1. Sn7C (Pm): r²SCAN ΔHf 0.41 eV/atom
2. tetragonal RhCu7 (P4/mmm): GFN1-xTB (tight binding) shear modulus (VRH average) 24.81 GPa, modulus of elasticity (Hill average) 67.81 GPa, elastic constant C11 104.0 GPa, elastic constant C12 76.08 GPa, elastic constant C13 74.52 GPa, elastic constant C33 104.6 GPa
3. TiIrPtNi (Pmmm): r²SCAN average volume per atom 13.6 A^3/atom
4. monoclinic ordered Sr2AsCl0.5Br0.5 (P2/m), biaxially strained by +1% in the (100) plane: HISS theoretical bandgap 2.26 eV